DFT-PBEsol run on C15 NbCo2, Li_Nb, 1 in 8 (remark: doubtful) finished: net magnetic moment of the simulation cell (spin only) = 1.888 μ_B, largest on-site spin moment = 0.122 μ_B
DFT-r2SCAN run on CaZrV2O8 (calcium zirconium vanadium oxide) [#119], Ti_V (site 1 of 2), 1 in 6 finished: net magnetic moment of the simulation cell (spin only) = 1 μ_B, largest on-site spin moment = 0.132 μ_B
DFT (LDA) run on Y2Sc4InN7 (yttrium scandium indium nitride) [#44], V_Sc× (site 2 of 4), 28-atom cell (remark: doubtful) finished: net magnetic moment of the simulation cell (spin only) = 0.281 μ_B, largest on-site spin moment = 0.128 μ_B
DFT (LDA) run on intermetallic TiIrZnGa [#216], Sn_Ga, 1 in 8 (remark: doubtful) finished: net magnetic moment of the simulation cell (spin only) = 0.153 μ_B, largest on-site spin moment = 0.011 μ_B
r2SCAN+D3(BJ)-ATM run on SnSi2 (tin silicide) [#10], As_Si (site 2 of 4), 1 in 16 (remark: doubtful) finished: net magnetic moment of the simulation cell (spin only) = 0.258 μ_B, largest on-site spin moment = 0.054 μ_B
DFT-PBEsol run on HCuTlSO5 [#11], V_O× (site 1 of 4), 36-atom cell finished: net magnetic moment of the simulation cell (spin only) = 0.001 μ_B, largest on-site spin moment = 0.000 μ_B
DFT (LDA) run on VS2N3Br2 [#2], Va_Br× (1-fold site), 32-atom cell finished: net magnetic moment of the simulation cell (spin only) = 1.001 μ_B, largest on-site spin moment = 0.687 μ_B
r2SCAN+D3(BJ) run on NbOBr3 (niobium oxytribromide) [#113], V_Nb×, 40-atom cell finished: net magnetic moment of the simulation cell (spin only) = 1 μ_B, largest on-site spin moment = 0.415 μ_B
TM run on K2TaNbO6 (potassium tantalum niobium oxide) [#44], V_O× (site 2 of 3), 30-atom cell (remark: doubtful: the moment doesn't fit the electron count, so bands are partly filled on this k-mesh) finished: net magnetic moment of the simulation cell (spin only) = 0.747 μ_B, largest on-site spin moment = 0.130 μ_B
DFT-PBEsol run on BaLa2RuO6 [R-3], neutral La vacancy, 40-atom cell finished: net magnetic moment of the simulation cell (spin only) = 11 μ_B, largest on-site spin moment = 1.663 μ_B
DFT-HSE06 run on CaPbF6 (calcium hexafluoroplumbate) [#225], In_Pb, 1 in 4 finished: net magnetic moment of the simulation cell (spin only) = 1 μ_B, largest on-site spin moment = 0.157 μ_B
r2SCAN+rVV10 run on ZrS3 (zirconium trisulfide) [#11], La_Zr, 1 in 8 finished: net magnetic moment of the simulation cell (spin only) = 1 μ_B, largest on-site spin moment = 0.070 μ_B